According to HISS, MnFe₃Ni₁₂ (P4/mmm, No. 123) (lattice fixed to that of MnPd₃Ni₁₂) has a magnetization M of 1.46 Bohr magnetons per atom. At the MACE-MPA-0 (machine-learned potential) level, In₂RuAlO₆ (R3̄, No. 148) shows an incompressibility of 150 GPa. According to GGA-PBEsol, CuGa2Te4 (I-42m) (started as I-42m) has a theoretical bandgap energy of 0.00 eV. At the SevenNet-0 (machine-learned potential) level, K5CuO2Te (P4/mmm) (remark: without LO-TO splitting) shows a highest Γ-point phonon frequency of 635 cm-1. According to r²SCAN, BiCsSe₂ (R3̄m, No. 166) (lattice fixed to that of SmCsSe₂) has an incompressibility of 33 GPa. According to GGA-PBEsol, NbVRu₃Si₂ (R3m, No. 160) (+3% (0001) biaxial strain, out-of-plane dimension fixed) has a density of electronic states g(E) within roughly 0.2 eV on either side of the Fermi level of 0.120 states/eV per atom, a ΔE vs. the undeformed cell of 41.82 meV atom⁻¹ and an average of the two in-plane principal stresses (tension taken as positive) of 14.57 GPa. At the r²SCAN level, AmBi (R3̄m, No. 166) shows a V/N of 34.2 Å3/atom. According to DFT-LDA, NaFeH3 (P63/mmc) (spins up-down-up-down) (remark: doubtful) has an energy relative to the FM-initialized state of 5.944 meV per Fe atom. At the GAM level, In₈As₇Sb (P4̄m2, No. 115) (under biaxial strain of +1.2% in the (001) plane) shows a V/N of 32.3 Å3/atom. According to HSE, Al₃BN₄ (Imm2, No. 44) has a lattice constant a of 2.976 Å, a lattice parameter b of 9.271 Å, a cell length c of 5.434 Å, a D_calc of 3.274 g/cc and an avg. NN distance rNN of 1.693 Å. According to DFT-LDA, Sn₄S₄SeTe₃ (P3m1, No. 156) (under biaxial strain of +2% in the (0001) plane) has a theoretical bandgap energy of 0.00 eV. At the PET-OMat-S+D3(BJ) (machine-learned potential) level, C₅FeO₅ (C2/c, No. 15) (under biaxial strain of +2% in the (001) plane) shows a ΔE vs. the undeformed cell of 0.557 meV atom⁻¹ and an average of the two in-plane principal stresses (tension taken as positive) of 0.263 GPa.